Simulation summary

Q: What does r²SCAN give for the hydrogen–zinc complex (H_i–Zn_Ga) in wurtzite gallium mononitride (charge 0, atom: Zn with 1 H at 1.81 Å and 3 N at 1.94 Å, part of the defect)?
A: The Zn Bader charge q (ground state) is 1.04 e.

Task: estimate the harmonic transition-state theory on rev-vdW-DF2 result for CCHCHCCCO* dissociation into CCHCHCC* and CO* on Rh(211) (remark: this method missed its lab check on barriers).
Answer: log10 of the forward rate constant in s⁻¹ at 200 °C 11.1, log10 of the forward rate constant in s⁻¹ at 300 °C 11.6, log10 of the forward rate constant in s⁻¹ at 400 °C 12.0 and log10 of the reverse reaction rate per site in s⁻¹ at unit coverages and 300 °C 0.1

Q: What does binary-encounter-Bethe (BEB) theory on Hartree-Fock orbitals with an ωB97M-V threshold give for gaseous GeMeBr2 (name: dibromo(methyl)germanium) (remark: not checked against measurements)?
A: The total ionisation cross section σ_ion for 10 eV electrons is 0.197 Å², the total ionisation cross section σ_ion for 12 eV electrons is 0.737 Å², the total ionisation cross section σ_ion for 15 eV electrons is 2.86 Å², the total ionisation cross section σ_ion for 20 eV electrons is 6.38 Å², the total ionisation cross section σ_ion for 30 eV electrons is 10.8 Å² and the total ionisation cross section σ_ion for 50 eV electrons is 13.8 Å².

Q: What does LDA give for a parallel bilayer of BN in Ab Bc stacking (sites lettered from the bottom, anions in capitals, in an applied vertical field D/ε0, positive upward, atoms held fixed, steps are vacuum above minus below, without the applied field's own drop) (remark: not checked against measurements)?
A: The potential step at an applied field of -2 V/nm is -680.5 mV, the potential step at an applied field of -1 V/nm is -264.7 mV, the potential step at an applied field of -0.4 V/nm is -15.2 mV, the potential step at an applied field of 0 V/nm is 151.3 mV, the potential step at an applied field of 0.4 V/nm is 317.8 mV and the potential step at an applied field of 1 V/nm is 567.4 mV.

Task: estimate the RPBE//r²SCAN+rVV10 result for the etch step (*O)Si(OH)3 + H2O(g) → *OH + Si(OH)4(g) (H2O breaking the last Si-O back bond, with a neighbouring group of the surface as the proton's relay; once the site has reacted with 1 H2O) on α-quartz SiO2(0001) with 9.7 geminal silanols per nm² (1.44 nm² cell) (remark: r2SCAN+rVV10 missed its lab check on barriers; a higher saddle may lie on the way).
Answer: activation energy from the adsorbed state 2.01 eV, transition-state energy relative to the separated reactants 1.73 eV and reverse activation energy relative to the adsorbed products 1.89 eV

Q: What does harmonic transition-state theory on optB88-vdW//rev-vdW-DF2 give for conversion of the ring species cyclo[C(CCH)CCHCHCH]* to cyclo[C(CC)CCHCHCH]* with release of H* onto Al/Ni-terminated NiAl(110) (remark: the same calculation in rev-vdW-DF2 missed its lab check on barriers)?
A: The log10 of the forward rate constant in s⁻¹ at 200 °C is 3.2, the log10 of the forward rate constant in s⁻¹ at 300 °C is 5.0, the log10 of the forward rate constant in s⁻¹ at 400 °C is 6.2 and the log10 of the reverse reaction rate per site in s⁻¹ at unit coverages and 300 °C is 6.2.

Q: What does r²SCAN give for Al on Si's site in GeSi3 (P-4m2) (an ordered alloy, on the 2g site with 2 Si + 2 Ge neighbours at a mean 2.38 Å) (remark: may be far off, from a poor partition)?
A: The Q_Bader(Al), q = -1 is 1.98 e.

Task: estimate the r²SCAN result for an O atom (bonded to 1 In, 1 Ga and 1 Zn; 2.69 Å from the defect) at an O vacancy holding one H (charge -1; as H on metal; the missing O was bonded to 2 In, 1 Ga and 1 Zn; nearest metals Ga at 1.8 Å, Zn at 1.9 Å, In at 2.3 Å, In at 3.5 Å and In at 3.6 Å) in amorphous InGaZnO4 (cooled at 270 K/ps) (remark: not checked against measurements; a learned potential made the glass; metals trap two of the electrons, and in HSE06 such forms are almost never as stable as charge +1; includes a lasting rearrangement of the glass; without the cell's charged background, about 0.2 eV higher per unit of positive charge; with the core hole its sign may differ).
Answer: initial-state contribution to the O 1s binding energy shift from the average over O atoms in the defect-free film -0.31 eV and initial-state ΔBE(O 1s) vs. the same atom without the defect -0.04 eV